Simulation summary

interstitial F in amorphous In-Ga-Zn oxide (In:Ga:Zn = 2:3:1), at a site where it rests at charge -1 as a fluoride ion, with F bonded to Ga at 1.96 Å, Zn at 2.04 Å, Fermi level at the conduction band minimum, against ½F2 by DD-PBE0 (remark: a learned potential made the glass; not checked against measurements; one site in one model; includes a lasting rearrangement of the glass) -> formation energy (charge -1) -3.19 eV
MoSi2 (space group I4/mmm), B trapped at a vacancy of Mo, B next to 4 Si and 3 Mo, including the vacancy's formation, B taken from α-rhombohedral B, removed Mo referred to the pure element by PBEsol on rescaled r²SCAN geometries (remark: not checked against measurements; vacancy energies converge slowly with the cell's size in this crystal) -> solution energy (without zero-point energy) 5.32 eV
Sc-doped tetragonal (P42/nmc) HfO2 with Sc on 6.25% of cation sites and compensating vacancies on 1.56% of O sites, clamped to the polar phase's (111) plane at +2% biaxial strain, in its own lowest orientation, one quasi-random Hf30Sc2O63 cell by r²SCAN+rVV10 (remark: the tetragonal cell is distorted, and is tetragonal only on average) -> effective coordination number of Sc 5.7
elementary step CH3CNCH3* + * → CH3NCCH2* + H* on Ni2Al3(10-11) with Al termination by rev-vdW-DF2 (remark: not checked against measurements) -> reaction energy (each species adsorbed separately) -0.15 eV
TiTaN2 (space group I41/amd, No. 141), interstitial Ga diffusion, an ordered alloy by RPBE on r²SCAN geometries (remark: not checked against measurements) -> migration barrier (along [010]) 1.39 eV, migration barrier (in all three dimensions) 1.68 eV, solution energy at the highest saddle (against bulk Ga) 10.25 eV, energy of the true interstitial above the lowest form, where it takes a host atom's site 1.25 eV, migration barrier as a true interstitial, never resting on a host atom's site 0.14 eV
alpha-alumina (space group R-3c, No. 167), Cr(Al) defect, charge -2, spin 5/2, about C3 symmetry, nucleus: O with 4 Al at 1.84 to 1.99 Å, 3.14 Å from the atom with the most spin, mean of 3 alike by HSE06 -> net p spin on the atom (in its PAW sphere) 0.003 electrons
amorphous Ga-Zn mixed oxide with a molar Ga-to-Zn ratio of 2:1, O atom (bonded to 2 Ga and 2 Zn at 1.87 to 2.37 Å), defect-free, quenched sample 8 by r2SCAN (remark: such values missed their lab check; a learned potential made the glass) -> quadrupole coupling C_Q of ¹⁷O 4.03 MHz, field-gradient asymmetry η 0.86
clean β-Ga2O3(010), reaction Ga* + 3 HCl(g) + THF(g) → Ga vacancy holding 3 H + GaCl3(THF)(g) at a top Ga atom (originally bonded to 3 O), 1.37 nm² cell by RPBE//r²SCAN+rVV10 (remark: not checked against measurements; the surface is metastable, as it has a lower form) -> overall reaction energy per atom removed -4.59 eV
amorphous In-Ga-Zn oxide (In:Ga:Zn = 4:2:3), O atom (of a hydroxyl; neighbours Zn at 1.99 Å (which has 4 O), In at 2.24 Å (4 O), In at 2.44 Å (6 O); H at 0.973 Å; 0.97 Å from the defect) at interstitial H (charge -1; as a hydroxyl; nearest metals Zn at 2.4 Å, In at 2.7 Å, In at 2.8 Å, In at 2.8 Å and Ga at 3.4 Å) by HSE06 ΔSCF on r²SCAN geometries (remark: a learned potential made the glass; it may ionize in a larger cell; metals trap two of the electrons, and in HSE06 such forms are almost never as stable as charge +1; includes a lasting rearrangement of the glass; without the cell's charged background, about 0.2 eV higher per unit of positive charge) -> core-level O 1s binding-energy shift (relative to its element's mean in the defect-free film) 2.09 eV
amorphous Ga-Zn mixed oxide with a molar Ga-to-Zn ratio of 1:5, Zn atom (bonded to 4 O; 3.84 Å from the defect) (the lower in coupling of 2 such) at an O vacancy holding one H (charge -1; as H on metal; the missing O was bonded to 1 Ga and 2 Zn; nearest metals Ga at 1.5 Å, Zn at 1.5 Å, Zn at 1.9 Å, Zn at 3.1 Å and Zn at 3.2 Å) by HSE06 on r²SCAN geometries (remark: such values missed their lab check; a learned potential made the glass; it may ionize in a larger cell; metals trap two of the electrons, and in HSE06 such forms are almost never as stable as charge +1; the sign means little, as η is near 1) -> quadrupole coupling C_Q of ⁶⁷Zn 21.7 MHz
H-Ge(111) surface with each top Ge atom singly terminated, etch step (*Ge)SiI3 + HF(g) → *GeH + SiI3F(g) (HF breaking the last Si-Ge back bond), 1.25 nm² cell by r²SCAN+rVV10 -> change in the cell's outward dipole (at the transition state, from the surface before the step) -0.21 e Å, Hirshfeld charge of the reacting Ge atom (at the transition state) 0.01 e, Hirshfeld charge of the reacting Si atom (at the transition state) 0.21 e, Hirshfeld charge of the reacting F atom (at the transition state) -0.13 e, Hirshfeld charge of the reacting H atom (at the transition state) 0.03 e, change in the cell's outward dipole (after the step, with any gaseous product gone, from the surface before the step) 0.15 e Å
clean Co(0001) single-crystal surface, ordered monolayer of the alcohol C12H26O (R-OH → RO* + ½ H2, R = dodecyl), 4.76 molecules per nm², 1 per cell by rev-vdW-DF2 (remark: this kind of calculation missed its lab check; such tilts were far too large) -> tilt of the tails from the surface normal 36 degrees
V_O + F near the HfO2/Si(001) interface, 1.1 Å into the amorphous HfO2 from interface 1, the upper (001) face of Si against HfO2 by r2SCAN (remark: one site in one model; includes a wider rearrangement of the stack; not checked against measurements) -> binding energy (positive if bound) relative to interstitial F 6.0 Å into the amorphous HfO2 (Fermi level at the CBM of Si) 0.47 eV
gaseous W(PH3), name: (phosphine)tungsten by G0W0@ωB97X-D3(BJ)//ωB97X-D3(BJ) (remark: not checked against measurements; a ground state's spin is unsure) -> binding energy of occupied level 1 (counted from the highest, with levels of like energy grouped) 5.5 eV, binding energy of occupied level 2 (counted from the highest, with levels of like energy grouped) 7.0 eV, binding energy of occupied level 3 (counted from the highest, with levels of like energy grouped) 7.4 eV, binding energy of occupied level 4 (counted from the highest, with levels of like energy grouped) 7.7 eV, binding energy of occupied level 5 (counted from the highest, with levels of like energy grouped) 12.2 eV, binding energy of occupied level 6 (counted from the highest, with levels of like energy grouped) 12.9 eV
hydroxylated monoclinic HfO2(-111), with 2.3 terminal OH, 2.3 bridging OH and 2.3 H2O per nm², Si atom (in Cl4Si2; bonded to Cl and Si, and to 2 O of the surface) of reacted Si2Cl6 (split into Cl4Si2 (on O) and 2 × Cl (on Hf)), coverage 0.76 per nm² by r²SCAN ΔSCF on r²SCAN+rVV10 geometries (remark: its lab check passed, but had no case like this; other products may be lower) -> core-level Si 2p3/2 binding energy (from the vacuum level of the adsorbate-free surface, calibrated to one measured line) 107.18 eV
amorphous mixed oxide of indium, gallium and zinc in the atomic proportions 4:1:1, O atom (bonded to 1 In, 1 Ga and 2 Zn at 1.90 to 2.16 Å), defect-free, quenched sample 6 by HSE06 on r²SCAN geometries (remark: such values missed their lab check; a learned potential made the glass) -> quadrupole coupling C_Q of ¹⁷O -3.28 MHz